formula, system, functional, remark, result
InGaZnO4 in a low-density amorphous state at 4.75 g/cm³, "O atom (bonded to 2 Ga and 1 Zn at 1.86 to 1.98 Å), sample 5, generated by quenching, no defect introduced", r2SCAN with semicore states, such values missed their lab check; a learned potential made the glass, ¹⁷O C_Q 4.25 MHz
amorphous In-Ga-Zn-O (In:Ga:Zn = 4:2:3), "O atom (bonded to 1 In and 2 Ga; to 1 In, 2 Ga and 1 Zn without the defect; 3.47 Å from the defect) at interstitial H (charge -1; as H on metal; nearest metals In at 1.8 Å, In at 2.0 Å, Ga at 2.8 Å, Zn at 3.3 Å and Zn at 3.4 Å)", HSE06 on r2SCAN geometries, such values missed their lab check; a learned potential made the glass; usually not the lowest form at this charge; includes a lasting rearrangement of the glass, ¹⁷O C_Q -3.37 MHz
amorphous In-Ga-Zn-O (In:Ga:Zn = 2:2:1), "O atom (bonded to 1 In and 2 Ga; 3.40 Å from the defect) at interstitial H (charge -1; as H on metal; nearest metals In at 1.9 Å, In at 2.0 Å, In at 2.8 Å, In at 3.1 Å and In at 3.4 Å)", LAK on r2SCAN geometries, such values missed their lab check; a learned potential made the glass; usually not the lowest form at this charge, ¹⁷O C_Q 4.67 MHz
amorphous In-Ga-Zn-O (In:Ga:Zn = 1:2:1), "O atom (bonded to 1 In, 1 Ga and 2 Zn; 3.44 Å from the defect) at interstitial H (charge +1; as a hydroxyl; nearest metals Ga at 2.4 Å, Ga at 2.4 Å, Ga at 2.7 Å, Ga at 2.8 Å and Ga at 3.2 Å)", r²SCAN, such values missed their lab check; a learned potential made the glass; includes a lasting rearrangement of the glass, ¹⁷O C_Q -2.86 MHz; electric-field-gradient (EFG) asymmetry η 0.57
amorphous oxide of In and Zn in the atomic ratio 2:1, "O atom (bonded to 3 In and 2 Zn; 3.85 Å from the defect) at interstitial H (charge +1; as a hydroxyl; nearest metals Zn at 2.3 Å, In at 2.6 Å, In at 2.7 Å, In at 2.8 Å and In at 2.8 Å)", r²SCAN, such values missed their lab check; a learned potential made the glass, ¹⁷O C_Q 2.08 MHz; electric-field-gradient (EFG) asymmetry η 0.74
amorphous In-Ga-Zn-O (In:Ga:Zn = 1:3:2), "O atom (bonded to 1 Ga and 2 Zn at 1.82 to 1.97 Å), sample 7, generated by quenching, no defect introduced", r2SCAN with semicore states, such values missed their lab check; a learned potential made the glass, ¹⁷O C_Q 4.67 MHz
amorphous Ga2O3, "O atom (bonded to 4 Ga at 1.89 to 2.22 Å), sample 3, generated by quenching, no defect introduced", LAK on r2SCAN geometries, such values missed their lab check; a learned potential made the glass, ¹⁷O C_Q -2.28 MHz
amorphous In-Ga-Zn-O (In:Ga:Zn = 10:1:1), "O atom (bonded to 2 In and 1 Zn; to 3 In and 1 Zn without the defect; 2.30 Å from the defect) at an O vacancy (charge +2; the missing O was bonded to 3 In and 1 Zn; nearest metals In at 2.5 Å, In at 2.5 Å, In at 2.6 Å, Zn at 2.7 Å and In at 3.3 Å)", r²SCAN, such values missed their lab check; a learned potential made the glass, ¹⁷O C_Q 4.68 MHz; electric-field-gradient (EFG) asymmetry η 0.39
amorphous In-Ga-Zn-O (In:Ga:Zn = 2:3:1), "O atom (bonded to 2 In, 1 Ga and 1 Zn; 3.08 Å from the defect) at interstitial H (charge +1; as a hydroxyl; nearest metals Ga at 2.4 Å, Ga at 2.7 Å, In at 2.7 Å, Zn at 2.8 Å and Ga at 2.9 Å)", HSE06 on r2SCAN geometries, such values missed their lab check; a learned potential made the glass, ¹⁷O C_Q -3.47 MHz